Calculated properties

| crystal | symmetry | theory | remark | Pugh's ratio B/G | longitudinal wave velocity [km/s] | transverse sound velocity [km/s] | Debye velocity [km/s] | Debye temperature T_D [K] | minimum lattice contribution to the thermal conductivity [W m-1 K-1] |
|---|---|---|---|---|---|---|---|---|---|
| triclinic Cu3Nb2O8 | P-1 | DFT (r2SCAN) | - | 2.09 | 4.55 | 2.46 | 2.75 | 346 | 0.94 |
| orthorhombic Mn5Co6Al | Cmmm | DFT (r2SCAN) | metallic, and in good metals electrons carry most of the heat | 1.62 | 6.84 | 3.98 | 4.41 | 583 | 1.6 |
| tetragonal Ca2Ni7AlP3 | I-4m2 | DFT (r2SCAN) | metallic, and in good metals electrons carry most of the heat | 2.29 | 6.27 | 3.29 | 3.68 | 458 | 1.2 |
| trigonal HgP2 | P-3m1 | r²SCAN+rVV10 | - | 2.07 | 2.97 | 1.61 | 1.80 | 189 | 0.43 |